Simulation summary

We ran PET-OMat-S (machine-learned potential) on tetragonal UCuP₂ (space group I4/mmm, tetragonal) and found that its average volume per atom is 16.4 Å^3/atom. When Hf3TaS5Te3 (space group P3m1) is calculated with HSEsol, the calculated electronic band gap is 0.00 eV. We ran PET-OMat-S (machine-learned potential) on tetragonal Cs₂SnClBr₅ (space group I4mm, tetragonal) and found that its VRH shear modulus G is 3.80 GPa, its Young's modulus E in the Hill approximation is 9.83 GPa, its elastic stiffness c11 is 13.05 GPa, its elastic stiffness c12 is 4.33 GPa, its elastic stiffness c13 is 6.13 GPa and its elastic stiffness c33 is 11.98 GPa. When Ba2Sc2O5 (space group Pbam) (at 6 GPa) is calculated with PBEsol, the energy at which optical absorption first reaches 10 per micrometre is 4.394 eV, the spectral reflectance at 589 nm is 15.19 %, the index of refraction at 589 nm is 2.277, the k at 589 nm is 0.000, the index of refraction at 193 nm is 2.328 and the k at 193 nm is 1.222. When monoclinic CaCoS₂O₈ (space group C2/m, monoclinic) (+1% [100] uniaxial strain) is calculated with HSE06, the largest local spin magnetic moment μ_spin is 2.771 Bohr magnetons, the energy difference ΔE with respect to the unstrained lattice is 0.153 meV/atom and the uniaxial tensile stress (negative in compression) is 0.773 GPa. When monoclinic Y₈CoAg₂ (space group C2/m, monoclinic) is calculated with r2SCAN, the calculated electronic band gap is 0.00 eV. When La2Pd2Au3 (space group C2/m) (-1.5% biaxial strain in the (010) plane) is calculated with PBEsol+DMFT, the largest local d moment surviving at long times in the paramagnet is 0.013 Bohr magnetons, the maximum instantaneous local moment of a d shell is 0.695 Bohr magnetons and the m*/m_band is 1.005. When monoclinic Bi₂InS₄Cl (space group C2/m, monoclinic) is calculated with PET-OMAD-S (machine-learned potential), the VRH shear modulus G is 27.51 GPa, the Young's modulus E in the Hill approximation is 70.00 GPa, the νH is 0.272, the polycrystalline longitudinal sound velocity is 3.711 km/s, the polycrystalline transverse sound velocity is 2.076 km/s and the ΘD (elastic) is 243.2 K.